oxygen (P4_2/mnm), at 2 GPa
functional: SOGGA
maximum site-projected spin moment: 0.805 μ_B
optical transition energy (median): 14.11 eV

BiRuF6 (R-3)
functional: HSE06 hybrid DFT
maximum site-projected spin moment: 0.899 μ_B

Li2MgCoN2 (R3m)
functional: r2SCAN meta-GGA
remark: not the ground state
maximum site-projected spin moment: 2.455 μ_B

NbV2Se4Te2 (P3m1), ferromagnetically ordered
functional: HSE06+D3(BJ)
maximum site-projected spin moment: 1.322 μ_B

MnCr2SiSe6 (R3), under biaxial strain of +2% in the (0001) plane, other dimensions fixed
functional: HSE06 hybrid DFT
maximum site-projected spin moment: 4.573 μ_B
E_strain: 9.228 meV per atom
average in-plane normal stress (+ tensile, − compressive): 3.453 GPa

MnNiS2O8 (P-3m1)
functional: MS2
maximum site-projected spin moment: 4.610 μ_B

RbFeF6 (R-3m), parallel spins
functional: WC
maximum site-projected spin moment: 2.349 μ_B

MoRuIrO6 (P-3m1)
functional: HSE06 hybrid DFT
maximum site-projected spin moment: 1.815 μ_B

C10H2CuF12O4 (P-1), at 3 GPa
functional: optB86b-vdW+U+SOC
maximum site-projected spin moment: 0.653 μ_B
maximum on-site orbital magnetic moment (absolute value): 0.036 μ_B

Ca2CuF8 (C2/m)
functional: HSE12
maximum site-projected spin moment: 0.600 μ_B

C12H20CoN2O12 (C2/m)
functional: r2SCAN+SOC
maximum site-projected spin moment: 2.748 μ_B
maximum on-site orbital magnetic moment (absolute value): 0.073 μ_B

uranium nitride chloride (P4/nmm), [001] axis strained uniaxially by +3%
functional: LDA+U
maximum site-projected spin moment: 1.995 μ_B

BaCaMnO4 (I4mm), [001] axis strained uniaxially by +0.5%
functional: HSE06 hybrid DFT
maximum site-projected spin moment: 2.704 μ_B

C6H16CoN10O8 (P-1)
functional: rVV10
maximum site-projected spin moment: 2.602 μ_B

CsRb2CoO4 (I-4m2)
functional: GGA-PBEsol
remark: doubtful: two programs disagree under PBEsol
maximum site-projected spin moment: 1.855 μ_B

KTiSe2 (C2/c), on the lattice of RbTiSe2
functional: r2SCAN meta-GGA
maximum site-projected spin moment: 0.879 μ_B